reaction Cu(hfac)(cod)* → Cu(cyclo[CCH2CH2CHCHCH2CH2CH])(hfac)* + H* on Al/Cu-terminated θ-CuAl2(101), cod: 1,5-cyclooctadiene, hfac: hexafluoroacetylacetonate; rev-vdW-DF2 (remark: the surface itself rearranges; it probably has a faster way to split); C-H distance in the transition state (breaking bond) 1.62 Å; magnitude of the transition state's imaginary frequency (rigid slab) 824 cm-1; net Bader charge on the adsorbate in the transition state -2.13 e; zero-point correction to the forward barrier -0.24 eV
the reaction Ir(acac)3* → Ir(CH3C(O)CC(CH3)O)(acac)2* + H* on Ir(111) precovered with 23.0 B per nm², 1.61 nm² cell, acac: acetylacetonate; rev-vdW-DF2 (remark: the layer has a lower arrangement that the search missed; the barrier may be too high, as the path starts above the reactants' lowest state; the search may have missed a lower arrangement of the layer); C-H distance in the transition state (breaking bond) 1.63 Å; magnitude of the transition state's imaginary frequency (rigid slab) 1112 cm-1; net Bader charge on the adsorbate in the transition state -0.45 e; zero-point correction to the forward barrier -0.19 eV
the reaction Rh(EtCp)(CO)2* → Rh(cyclo[C(CHCH3)CHCHCHCH])(CO)2* + H* on Rh(111) precovered with 10.2 O per nm², 1.57 nm² cell; rev-vdW-DF2 (remark: the barrier may be far too high, as the path may not begin at the reactant's lowest pose); C-H distance in the transition state (breaking bond) 1.76 Å; magnitude of the transition state's imaginary frequency (rigid slab) 571 cm-1; net Bader charge on the adsorbate in the transition state 0.43 e; zero-point correction to the forward barrier -0.20 eV
the reaction CH3CH2CH2C* → CH3CH2CHC* + H* on Al/Ru-terminated RuAl(110); rev-vdW-DF2; C-H distance in the transition state (breaking bond) 1.64 Å; magnitude of the transition state's imaginary frequency (rigid slab) 786 cm-1; net Bader charge on the adsorbate in the transition state -0.66 e; zero-point correction to the forward barrier -0.15 eV
reaction CoCp(CO)2* → Co(cyclo[CCHCHCHCH])(CO)2* + H* on Si-terminated CoSi2(111) precovered with 2.0 (Cp) per nm², 1.49 nm² cell; rev-vdW-DF2 (remark: the layer rearranges into a higher form than its reference, and a lower one may exist; the search may have missed a lower arrangement of the layer); C-H distance in the transition state (breaking bond) 1.41 Å; magnitude of the transition state's imaginary frequency (rigid slab) 496 cm-1; net Bader charge on the adsorbate in the transition state -0.63 e; zero-point correction to the forward barrier -0.16 eV
reaction Ru(tmm)(CO)3* → Ru(CH2C(CH)CH2)(CO)3* + H* on Ru(10-15) precovered with 8.9 NH per nm², 1.69 nm² cell, tmm: trimethylenemethane; rev-vdW-DF2; C-H distance in the transition state (breaking bond) 1.24 Å; magnitude of the transition state's imaginary frequency (rigid slab) 460 cm-1; net Bader charge on the adsorbate in the transition state -1.08 e; zero-point correction to the forward barrier -0.14 eV
reaction Ni(dmap)2* → Ni(CH3N(CH3)CH2C(CH3)O)(dmap)* + H* on Ni/Si-terminated NiSi(111) precovered with 5.2 Cl per nm², 1.54 nm² cell, dmap: 1-dimethylamino-2-propoxide; rev-vdW-DF2 (remark: the layer rearranges into a higher form than its reference, and a lower one may exist; the search may have missed a lower arrangement of the layer); C-H distance in the transition state (breaking bond) 1.61 Å; magnitude of the transition state's imaginary frequency (rigid slab) 508 cm-1; net Bader charge on the adsorbate in the transition state -1.11 e; zero-point correction to the forward barrier -0.21 eV
reaction Ni(Cp)* → Ni(cyclo[CCHCHCHCH])* + H* on Al-terminated Ni2Al3(10-11); rev-vdW-DF2; C-H distance in the transition state (breaking bond) 1.58 Å; magnitude of the transition state's imaginary frequency (rigid slab) 1382 cm-1; net Bader charge on the adsorbate in the transition state -2.49 e; zero-point correction to the forward barrier -0.21 eV
surface reaction CHCC* → CCC* + H* over η2-CuAl(001) (Al/Cu termination, b < c < a setting); rev-vdW-DF2; C-H distance in the transition state (breaking bond) 1.67 Å; magnitude of the transition state's imaginary frequency (rigid slab) 950 cm-1; net Bader charge on the adsorbate in the transition state -2.72 e; zero-point correction to the forward barrier -0.20 eV
*CH3C → *CH2C + *H on NiAl(100) (Al-terminated); rev-vdW-DF2; C-H distance in the transition state (breaking bond) 1.51 Å; magnitude of the transition state's imaginary frequency (rigid slab) 974 cm-1; net Bader charge on the adsorbate in the transition state -1.88 e; zero-point correction to the forward barrier -0.15 eV
*HCOOH → *COOH + *H on CO*-precovered Mo(110), 10.7 CO* nm⁻², 1.12 nm² cell; rev-vdW-DF2 (remark: the barrier may be too high, as the path starts above the reactants' lowest state); C-H distance in the transition state (breaking bond) 1.52 Å; magnitude of the transition state's imaginary frequency (rigid slab) 691 cm-1; net Bader charge on the adsorbate in the transition state -0.75 e; zero-point correction to the forward barrier -0.18 eV
CH3CH2C* → CH3CHC* + H* over the clean Al-terminated D023-ZrAl3(110) surface; rev-vdW-DF2; C-H distance in the transition state (breaking bond) 1.60 Å; magnitude of the transition state's imaginary frequency (rigid slab) 563 cm-1; net Bader charge on the adsorbate in the transition state -2.13 e; zero-point correction to the forward barrier -0.16 eV